Computed values

Q: What does r2SCAN+rVV10 give for Zr adatom on a free-standing 1H-WS2 monolayer with two neighbouring V_S2 column vacancies, top and bottom S missing in each (at the site where it adsorbs) (remark: this method missed its lab check)?
A: The distance from the sheet's mid-plane is 1.98 Å.

Q: What does r2SCAN+rVV10 give for a single boron atom on a pristine suspended single-layer 1H-WS2 membrane (TS geometry for crossing the membrane) (remark: bonds of the sheet break open)?
A: The distance from the sheet's mid-plane is 0.75 Å, the Bader charge of B is 0.49 e, the magnetic moment in the PAW sphere of B is 0.00 μB, the shortest distance from the guest B to the sheet's S is 1.84 Å, the shortest distance from the guest B to the sheet's W is 2.05 Å and the largest displacement of an atom of the sheet is 0.45 Å.

Q: What does r2SCAN+rVV10 give for a single silicon atom on a pristine suspended single-layer 1H-WSe2 membrane (at the point of landing)?
A: The distance from the sheet's mid-plane is 3.99 Å, the Bader charge of Si is 0.25 e, the magnetic moment in the PAW sphere of Si is 0.45 μB, the shortest distance from the guest Si to the sheet's Se is 2.36 Å, the largest displacement of an atom of the sheet is 0.04 Å and the net spin moment is 2 μB.

Q: What does r2SCAN+rVV10 give for one Pb atom on free-standing monolayer 1H-MoSe2 with two neighbouring empty Se columns (where it lands) (remark: this method missed its lab check)?
A: The distance from the sheet's mid-plane is 2.45 Å.

Task: estimate the r2SCAN+rVV10 result for one He atom on free-standing graphene with a trivacancy (in the van der Waals well).
Answer: distance from the sheet's mid-plane 2.79 Å, lateral distance from the defect's centre 0.12 Å, Bader charge of He -0.01 e, shortest distance from the guest He to the sheet's C 3.24 Å, largest displacement of an atom of the sheet 0.01 Å and net spin moment 1 μB